Simulation summary

We ran HISS on BaInGeH in P3m1 (on the lattice of SrInGeH) and found that its calculated energy gap is 1.06 eV.
When HfZrSe2Te2 in P-3m1 (-1% biaxial strain in the (0001) plane) is calculated with HSE06+D3(BJ), the volume is 25.3 A^3/atom.
When barium arsenide (Ba3As2) in P-3m1 is calculated with hybrid DFT (HSE06), the ΔE_f is -1.24 eV atom⁻¹.
When WCo3Al2 in P4/mmm (-0.75% biaxial strain in the (001) plane) is calculated with DFT (r2SCAN), the density of states within about 0.2 eV of the Fermi energy is 0.385 states/eV per atom, the strain energy per atom is 1.909 meV/atom and the avg. in-plane stress (+ = tension) is -3.388 GPa.
We ran DFT (r2SCAN) on AgBSe2 in Cc (at 4 GPa) (remark: doubtful: this method may have relaxed the cell to another structure than the given one) and found that its frequency of the lowest Γ-point optical mode (negative values denote imaginary frequencies) is 32.88 cm⁻¹ and its mean electronic dielectric constant ε_∞ is 7.942.
When ordered W0.5Mo0.5Ru in P4/mmm is calculated with hybrid DFT (HSE06) (remark: doubtful: it includes the strain energy of another functional's geometry), the ΔE_f is 0.08 eV atom⁻¹.
When ordered Na1.5Li0.5Te in P-4m2 is calculated with MACE-MPA-0 (machine-learned potential) (remark: without LO-TO splitting), the top zone-centre optical mode is 234 cm⁻¹.
When Ti3Zn in Pm-3n is calculated with MS-PBEl, the ΔE_f is -0.12 eV atom⁻¹.
When LaZrPd2Sb2 in P-3m1 is calculated with DFT-PBEsol (remark: doubtful: the average over energy may be far from the value at the Fermi level itself, and can even change the other way), the density of states within about 0.2 eV of the Fermi energy is 0.546 states/eV per atom.
When K2Na2SnO4 in C2/m (on the lattice of K2Na2PbO4) is calculated with GW (G0W0 from r2SCAN), the calculated lowest direct bandgap is 2.773 eV.
When Nb3Pt2 in I4/mmm is calculated with r2SCAN+rVV10, the density of states within about 0.2 eV of the Fermi energy is 0.670 states/eV per atom.
We ran HSE06+D3 on Al2SeSCl2 in P-1 and found that its ρ is 2.462 g/cm3, its nearest-neighbor distance averaged over all atoms is 2.178 Å, its lattice parameter a is 7.337 Å, its unit-cell parameter b is 7.553 Å, its unit cell dimension c is 7.430 Å and its average distance from S to its 3 nearest neighbors is 2.297 Å.